Simulation summary

* BuPO3H2 adsorbed on dried amorphous SiO2, with strained, exposed Si and 1.4 free OH per nm², adsorbed without dissociation, 0.69/nm²: RPBE-D3//r²SCAN+rVV10 (remark: the same calculation in r2SCAN+rVV10 missed its lab check; one small patch, and a learned potential made the glass; the surface is metastable, as it has a lower form; at best metastable, as a reacted form is lower in r2SCAN+rVV10) adsorption energy (negative if bound) -2.09 eV
* amorphous Si3N4 with surface densities of 4.3 NH2 and 4.3 NH per nm², reaction N-H* + HfCp2Cl2 → N-Hf(C5H5)2Cl* + HCl (HfCp2Cl2 = dichlorobis(cyclopentadienyl)hafnium), slab cell with a surface area of 1.16 nm²: r²SCAN+rVV10 (remark: this method missed its lab check on barriers; its edge-sharing tetrahedra may be unusually reactive; one patch of a glass that a learned potential made; the slab has a lower form) transition-state energy (relative to the separated reactants) -0.01 eV